Simulation summary

cubic CoAl (space group Pm-3m), point defect B_i, most stable site, B next to 2 Co and 4 Al / DFT-r2SCAN (remark: run without spin, though r2SCAN would give the crystal moments) / nearest B–Co separation: 1.72 Å / nearest B–Al separation: 2.10 Å / d(B–nearest ideal Co site): 1.41 Å